Computed values

According to DFT (r2SCAN), the La<sub>2</sub>RuVO<sub>6</sub>(112) surface (P2<sub>1</sub>/c) has a surface energy of 1.30 J/m².
At the DFT (r2SCAN) level, BiCuCl4 (P4122) shows a magnetic moment of 0.00 μB per atom.
According to hybrid DFT (HSE06), Zn2Ge3O8 (P4332) has a magnetic moment of 0.00 μB per atom.
At the r²SCAN+D4 level, Ti(PO<sub>3</sub>NH<sub>3</sub>)(PO<sub>4</sub>) (P3) shows a magnetic moment of 0.00 μB per atom.
At the r²SCAN+D4 level, Lu4Hf3S12 (P-3) shows a density of 6.05 g/cm³.
At the DFT (r2SCAN) level, ZrSn<sub>2</sub> (Cmcm) shows a theoretical band gap of 0.00 eV.
According to r²SCAN+rVV10, MgZnBe<sub>2</sub>Se<sub>4</sub> (I-4) has a magnetic moment of 0.00 μB per atom.
At the DFT (r2SCAN) level, corundum-type In<sub>2</sub>O<sub>3</sub> (R-3c) shows a mean surface energy of the equilibrium shape of 1.42 J/m², a share of the equilibrium shape on its main form of face of 42 %, a flatness of the equilibrium shape of 1.06, an elongation of the equilibrium shape of 1, a sphericity of the equilibrium shape of 0.95 and a formation energy of a 5 nm particle of -1.688 eV per atom.
At the r²SCAN+rVV10 level, Hf2ReN5 (Pnnm) shows a magnetic moment of 0.00 μB per atom.
According to hybrid DFT (HSE06), CaZnZrF8 (I-4) has a formation energy of -3.56 eV per atom.
At the band alignment in G0W0 (on r²SCAN's bands) level, the TlCl<sub>3</sub>(013) surface (Pnnm) shows an ionisation energy by G0W0 of 9.49 eV and an electron affinity by G0W0 of 6.55 eV.
According to r²SCAN+rVV10, KNa2Sb (Fm-3m) has a bulk modulus of 22 GPa.